Task: estimate the r2SCAN (VASP) result for Pd on Ru's site at the intrinsic stacking fault on (111) in Ru [Fm-3m].
Answer: V_rel (far from the fault) 1.2 Å3

Task: estimate the r²SCAN result for oxygen diffusing interstitially in cubic rhodium aluminide (RhAl) [Pm-3m, No. 221] (at the highest-energy saddle point for 3D diffusion, O coordinated by 3 Al and 2 Rh) (remark: rough, from a coarse k-mesh).
Answer: relaxation volume ΔV_rel 11.6 Å3

Task: estimate the HSE result for substitutional copper in silicon-I (most stable geometry for each charge state).
Answer: relaxation volume ΔV_rel of the -2 charge state, Fermi energy at the valence band edge -3.1 Å3, relaxation volume at charge -2, Fermi level at the bottom of the conduction band 2.6 Å3, minimum dE_f/dε over defect orientations for biaxial tensile strain in the (001) plane, q = -2, EF at the VBM -54 meV/%, largest (most positive) strain derivative of the formation energy among defect orientations, (001) biaxial tension, charge state -2, Fermi level at the valence band maximum 63 meV/%, dE_f/dε for uniaxial stress ∥ [110] (ε > 0 in tension, q = -2, EF = E_VBM, min. over orientations) -25 meV/% and max. dE_f/dε over orientations (uniaxial stress ∥ [110], tensile ε > 0, q = -2, EF = E_VBM) 29 meV/%

Q: What does GGA-PBEsol give for interstitial Na in θ-Al2O3 [C2/m] (in the lowest form on its migration path) (remark: a rival form or path lies close; not checked against measurements)?
A: The relaxation volume ΔV_rel of the +1 charge state, Fermi energy at the valence band edge is 12.5 Å3 and the relaxation volume at charge +1, Fermi level at the bottom of the conduction band is 19.7 Å3.

Task: estimate the DD-r2SCAN result for Sn on Al's site in wurtzite AlN [P63mc] (in its lowest form at each charge) (remark: not checked against measurements).
Answer: relaxation volume ΔV_rel of the -1 charge state, Fermi energy at the valence band edge 14.2 Å3, relaxation volume at charge -1, Fermi level at the bottom of the conduction band 7.2 Å3, slope of defect formation energy vs. (001) biaxial tensile strain, charge state -1, Fermi level at VBM -289 meV/% and strain sensitivity of the charged-state formation energy at the VBM, q = -1, uniaxial tensile stress along [100], signed per unit tensile strain -103 meV/%

Task: estimate the r²SCAN result for a native tantalum interstitial in tetragonal tantalum trialuminide (Al3Ta) [I4/mmm, No. 139] (tetragonal D0_22-ordered, space group I4/mmm (No. 139)) (remark: a host atom left its site as it relaxed).
Answer: Ω_rel (supercell size: 256 sites) 25.2 Å3 and shortest defect–Ta distance 2.78 angstrom

Task: estimate the r²SCAN result for substitutional bismuth on the silicon site in α-quartz silica [P3221, No. 154] (most stable geometry for each charge state) (remark: not checked against measurements).
Answer: relaxation volume ΔV_rel of the +1 charge state, Fermi energy at the valence band edge 7.3 Å3, relaxation volume at charge +1, Fermi level at the bottom of the conduction band 22.2 Å3, slope of defect formation energy vs. (001) biaxial tensile strain, charge state +1, Fermi level at VBM -18 meV/%, dE_f/dε for uniaxial stress ∥ [100] (ε > 0 in tension, q = +1, EF = E_VBM, min. over orientations) -22 meV/% and max. dE_f/dε over orientations (uniaxial stress ∥ [100], tensile ε > 0, q = +1, EF = E_VBM) 22 meV/%

Task: estimate the r²SCAN result for Zr_Al antisite paired with an Al interstitial in cubic Zr3Al [Pm-3m, No. 221] (lowest-energy configuration found).
Answer: Ω_rel (supercell size: 108 sites) 35.9 Å3

Q: What does r²SCAN give for Ti on In's site next to interstitial O in bixbyite In2O3 [Ia-3] (in its lowest form at each charge) (remark: not checked against measurements)?
A: The relaxation volume ΔV_rel of the -1 charge state, Fermi energy at the valence band edge is 2.7 Å3, the relaxation volume at charge -1, Fermi level at the bottom of the conduction band is -2.7 Å3, the minimum dE_f/dε over defect orientations for biaxial tensile strain in the (001) plane, q = -1, EF at the VBM is -53 meV/%, the largest (most positive) strain derivative of the formation energy among defect orientations, (001) biaxial tension, charge state -1, Fermi level at the valence band maximum is -14 meV/%, the dE_f/dε for uniaxial stress ∥ [110] (ε > 0 in tension, q = -1, EF = E_VBM, min. over orientations) is -58 meV/% and the max. dE_f/dε over orientations (uniaxial stress ∥ [110], tensile ε > 0, q = -1, EF = E_VBM) is 45 meV/%.

Task: estimate the HSEsol result for substitutional rhenium on the gallium site in hexagonal gallium nitride (most stable geometry for each charge state) (remark: not checked against measurements).
Answer: relaxation volume ΔV_rel of the 0 charge state 3.9 Å3, formation energy sensitivity to equibiaxial tensile strain in the (001) plane for the defect with charge 0, ∂E_form/∂ε -125 meV/% and slope of defect formation energy vs. axial tensile strain, uniaxial stress in the [100] direction, q = 0 -42 meV/%

Task: estimate the r²SCAN result for substitutional rhenium on the gallium site in monoclinic gallium oxide (most stable geometry for each charge state) (remark: not checked against measurements).
Answer: relaxation volume ΔV_rel of the +3 charge state, Fermi energy at the valence band edge 5.4 Å3 and relaxation volume at charge +3, Fermi level at the bottom of the conduction band 27.1 Å3

Task: estimate the r²SCAN result for a hydrogen interstitial defect in gallium antimonide-I (most stable geometry for each charge state) (remark: not checked against measurements).
Answer: relaxation volume ΔV_rel of the +1 charge state, Fermi energy at the valence band edge 15.9 Å3, relaxation volume at charge +1, Fermi level at the bottom of the conduction band 38.5 Å3, slope of defect formation energy vs. (001) biaxial tensile strain, charge state +1, Fermi level at VBM -61 meV/%, dE_f/dε for uniaxial stress ∥ [110] (ε > 0 in tension, q = +1, EF = E_VBM, min. over orientations) -38 meV/% and max. dE_f/dε over orientations (uniaxial stress ∥ [110], tensile ε > 0, q = +1, EF = E_VBM) -21 meV/%

Task: estimate the HSE result for substitutional vanadium on the boron site in zincblende boron nitride (most stable geometry for each charge state) (remark: not checked against measurements).
Answer: relaxation volume ΔV_rel of the -1 charge state, Fermi energy at the valence band edge 12.2 Å3, relaxation volume at charge -1, Fermi level at the bottom of the conduction band 11.7 Å3, slope of defect formation energy vs. (001) biaxial tensile strain, charge state -1, Fermi level at VBM -480 meV/%, dE_f/dε for uniaxial stress ∥ [110] (ε > 0 in tension, q = -1, EF = E_VBM, min. over orientations) -261 meV/% and max. dE_f/dε over orientations (uniaxial stress ∥ [110], tensile ε > 0, q = -1, EF = E_VBM) -223 meV/%

Task: estimate the HSE result for a native zinc interstitial in monoclinic IGZO (InGaZnO4) [P2/m, No. 10] (chemically ordered cations, lowest-energy relaxed structure in each charge state) (remark: the same atoms are lower as another defect; not checked against measurements).
Answer: relaxation volume ΔV_rel of the +2 charge state, Fermi energy at the valence band edge 21.1 Å3, relaxation volume at charge +2, Fermi level at the bottom of the conduction band 28.4 Å3, slope of defect formation energy vs. (001) biaxial tensile strain, charge state +2, Fermi level at VBM 194 meV/% and strain sensitivity of the charged-state formation energy at the VBM, q = +2, uniaxial tensile stress along [100], signed per unit tensile strain 20 meV/%

Q: What does r²SCAN give for substitutional argon on the cobalt site in cubic cobalt monosilicide (CoSi) [P213, No. 198]?
A: The Ω_rel (supercell size: 216 sites) is 15.9 Å3, the shortest defect–Si distance is 2.42 angstrom, the off-centre displacement of the Ar defect atom from its site is 0.51 angstrom and the Bader charge of the Ar defect atom is -0.33 e.

Task: estimate the r²SCAN result for a complex of substitutional oxygen on the phosphorus site and substitutional oxygen on the phosphorus site in zincblende indium phosphide [F-43m, No. 216] (most stable geometry for each charge state).
Answer: relaxation volume ΔV_rel of the +2 charge state, Fermi energy at the valence band edge -21.5 Å3, relaxation volume at charge +2, Fermi level at the bottom of the conduction band 5.9 Å3, minimum dE_f/dε over defect orientations for biaxial tensile strain in the (001) plane, q = +2, EF at the VBM 69 meV/%, largest (most positive) strain derivative of the formation energy among defect orientations, (001) biaxial tension, charge state +2, Fermi level at the valence band maximum 91 meV/%, dE_f/dε for uniaxial stress ∥ [110] (ε > 0 in tension, q = +2, EF = E_VBM, min. over orientations) -15 meV/% and max. dE_f/dε over orientations (uniaxial stress ∥ [110], tensile ε > 0, q = +2, EF = E_VBM) 83 meV/%